First-principles data

According to TM, NbMoCo2Si2 (space group Pmn2_1, no. 31) (remark: doubtful: it includes the strain energy of another functional's geometry) has a mixing energy relative to NbCoSi and MoCoSi in the Pnma structure of -5.044 meV/atom.